DFT results

HSE06//r2SCAN+rVV10 run on 4H-SiC(0001) with a full H monolayer on the surface Si atoms, after 9.2 nm⁻² of the H have been replaced by Br, 0.98 nm² slab cell (remark: a rebuilt layer, which a real surface needn't reach; on the hexagonally stacked one of this polytype's two terraces; r2SCAN+rVV10 missed its lab check on level shifts) finished: valence-band maximum (VBM) of the upper half-slab on the absolute vacuum scale = -5.70 eV, lowest unoccupied state in the upper half of the slab, referenced to the vacuum level = -3.87 eV